DFT results

1. N₂ScY [P4/nmm]: r2SCAN meta-GGA harmonic average of the effective mass of holes over crystal directions 0.371 m0, shear modulus (VRH average) 139.9 GPa, Young's modulus (Voigt–Reuss–Hill average) 334.2 GPa, elastic constant C11 372.2 GPa, elastic constant C12 81.46 GPa
2. PbSi3 [C2/m]: DFT (PBEsol) (remark: without LO-TO splitting) maximum zone-center phonon frequency (no LO-TO splitting) 496 cm⁻¹
3. C₄SiTa₂Ti [P2/m], lattice fixed to that of TiAlTa₂C₄: r2SCAN meta-GGA average nearest-neighbor distance 2.153 Å, mean Si-site bond distance (CN = 6) 2.115 Å
4. CaAg2Te2 [P-3m1]: SCAN+rVV10 harmonic average of the effective mass of holes over crystal directions 0.262 m0